Computed values

## ferroelectric orthorhombic hafnium dioxide, F–Y complex (F$_{O}$–Y$_{Hf}$), charge -1, spin 1/2, on the O site with 3 Hf at a mean 2.10 Å, about C1 symmetry, nucleus: Hf with 7 O at 2.06 to 2.22 Å, 3.38 Å from the atom with the most spin
r2SCAN on HSE06 geometries results
remark: hardly checked against measurements for such a metal; this charge is never the stable one; the electron may be partly the host's own; the orbital term is left out, and may be large; the isotropic part lacks core polarization
¹⁷⁷Hf Fermi contact hyperfine interaction: 27.0 MHz
¹⁷⁷Hf anisotropic hyperfine parameter b (A∥ = a + 2b): -0.90 MHz